Calculated properties

[rev-vdW-DF2] monoclinic MoTiSe3Te (space group #11): average of the 6 shortest interatomic distances from the Mo site = 2.668 Å
[LDA] monoclinic ZnTiMoO6 (space group #8): average of the 6 shortest interatomic distances from the Mo site = 1.922 Å